crystal  space group  system  method  theoretical smallest direct gap [eV]  strain-induced change in total energy [meV per atom]  half-trace of the in-plane stress tensor (compression negative) [GPa]
BeHg3S2Se2  Fmm2  -1% (001) biaxial strain  r2SCANh  1.047  0.957  -0.647